DFT results

Q: What does DD-PBE0 on HSE06 geometries give for the tungsten-vacancy pair (W(Hf)–Va(O)) in monoclinic hafnium oxide (space group P21/c, No. 14) (charge 0, spin 1, on the O site with 4 Hf at a mean 2.20 Å, about C1 symmetry, nucleus: Hf with 6 O at 2.06 to 2.19 Å, 3.32 Å from the atom with the most spin) (remark: hardly checked against measurements for such a metal; the isotropic part lacks core polarization)?
A: The isotropic hyperfine coupling constant of ¹⁷⁷Hf is -15.4 MHz and the axial part (A∥ − A_iso)/2 of the ¹⁷⁷Hf hyperfine tensor is -0.93 MHz.

Task: estimate the r2SCAN on HSE06 geometries result for Hf on Y's site next to interstitial H in cubic Y2O3 (space group Ia-3) (charge -1, spin 1/2, on the Y site with 6 O at a mean 2.28 Å, about C1 symmetry, nucleus: Hf with 6 O at 2.06 to 2.14 Å, part of the defect, 3.52 Å from the atom with the most spin) (remark: hardly checked against measurements for such a metal; the isotropic part lacks core polarization).
Answer: isotropic hyperfine coupling constant of ¹⁷⁷Hf 14.9 MHz and axial part (A∥ − A_iso)/2 of the ¹⁷⁷Hf hyperfine tensor 0.21 MHz

Task: estimate the DD-PBE0 on HSE06 geometries result for the fluorine-lanthanum pair (F(O)–La(Zr)) in HZO (space group Pc, No. 7) (polar orthorhombic phase, Hf and Zr in alternate (001) planes, charge -1, spin 1/2, on the O site with 1 Hf and 2 Zr at a mean 2.11 Å, about C1 symmetry, nucleus: Hf with 7 O at 2.06 to 2.23 Å, 3.38 Å from the atom with the most spin) (remark: hardly checked against measurements for such a metal; this charge is never the stable one; the isotropic part lacks core polarization).
Answer: isotropic hyperfine coupling constant of ¹⁷⁷Hf 25.5 MHz and axial part (A∥ − A_iso)/2 of the ¹⁷⁷Hf hyperfine tensor -0.86 MHz

Q: What does r2SCAN on HSE06 geometries give for the gallium-hafnium pair (Ga(Al)–Hf(Al)) in theta-alumina (space group C2/m, No. 12) (charge 0, spin 1/2, on the Al site with 4 O at a mean 1.77 Å and the Al site with 6 O at a mean 1.93 Å, about C1 symmetry, nucleus: Hf with 6 O at 2.02 to 2.25 Å, part of the defect and with the most spin) (remark: hardly checked against measurements for such a metal; this charge is never the stable one; the orbital term is left out, and may be large; the isotropic part lacks core polarization)?
A: The isotropic hyperfine coupling constant of ¹⁷⁷Hf is 205 MHz and the axial part (A∥ − A_iso)/2 of the ¹⁷⁷Hf hyperfine tensor is 7.73 MHz.

Task: estimate the PBEsol on HSE06 geometries result for the boron-nitrogen pair (B(Si)–N(O)) in zircon-type hafnium silicate (charge +3, spin 1/2, about C1 symmetry, nucleus: Hf with 8 O at 2.00 to 2.43 Å, 3.32 Å from the atom with the most spin) (remark: the isotropic part lacks core polarization).
Answer: isotropic hyperfine coupling constant of ¹⁷⁷Hf 25.7 MHz and axial part (A∥ − A_iso)/2 of the ¹⁷⁷Hf hyperfine tensor 3.34 MHz